DFT results

- Ti<sub>4</sub>Mn<sub>3</sub>Rh (P4/mmm, no. 123): LDA (remark: doubtful: it includes the strain energy of another functional's geometry) energy of formation -0.45 eV per atom
- tungsten digermanide (I4/mmm, no. 139): LDA density of states within about 0.4 eV of the Fermi level 0.269 states/eV per atom
- LiLuPdSi (F-43m, no. 216): TPSS (remark: doubtful: it includes the strain energy of another functional's geometry) energy of formation -0.73 eV per atom
- CoCuAuNi2 (P4mm), 1 + 1 superlattice: HSE06 (remark: doubtful: it includes the strain energy of another functional's geometry) energy of formation 0.07 eV per atom